Computed values

[GGA-PBEsol] tetragonal TaAsO5 (P4/nmm): E_form = -2.06 eV atom⁻¹
[GGA-PBEsol] orthorhombic HfPtGa2 (Cmcm): bulk modulus B0 = 162 GPa
[GGA-PBEsol] trigonal ordered PtSi0.5Ge1.5 (P3m1): wavenumber of the lowest-lying optical phonon at the Brillouin zone centre (negative if imaginary) = 13.38 cm⁻¹
[HSE06] rhombohedral BaPdCdGa (R3m): cell volume per atom = 26.9 Å3/atom
[vdW-DF3-opt1] tetragonal Hf5BN4 (I4/m), at 6 GPa: density of states N(E) averaged over approximately EF ± 0.2 eV = 0.250 states/eV per atom
[GGA-PBEsol] TiAu3 (Fmmm): density of states N(E) averaged over approximately EF ± 0.4 eV = 0.705 states/eV per atom
[LDA] Mg2SnTe3 (P-3m1): density of states N(E) averaged over approximately EF ± 0.2 eV = 0.047 states/eV per atom
[r²SCAN] c-BP, -3% biaxial strain in the (110) plane: wavenumber of the lowest-lying optical phonon at the Brillouin zone centre (negative if imaginary) = 840.8 cm⁻¹, directionally averaged lattice thermal conductivity κL at 300 K = 612.6 W/m·K, lattice thermal conductivity (κxx + κyy + κzz)/3 at 300 K with one isotope per element = 700.2 W/m·K; vs experiment: unstrained BP (F-43m): thermal conductivity 490 W/(m K)
[GGA-PBEsol] Hf3TiBi2P2 (P3m1): single-crystal elastic constant C33 = 193.0 GPa, single-crystal elastic constant C44 = 109.0 GPa, Poisson's ratio (Voigt–Reuss–Hill average) = 0.263, isotropic aggregate VP = 4.371 km s⁻¹, polycrystalline shear wave velocity = 2.480 km s⁻¹, Debye characteristic temperature from elastic data = 301.9 K
[r²SCAN] HgGa4Sb4Te (R3m), +2% uniaxial strain along [11-20]: cell volume per atom = 30.3 Å3/atom
[r²SCAN] InAlPSb (Cm): E_form = -0.35 eV atom⁻¹
[r²SCAN] rhombohedral Sr2CuAl (R3m) (remark: without LO-TO splitting): highest phonon wavenumber at q = 0 (without LO–TO splitting) = 249 cm⁻¹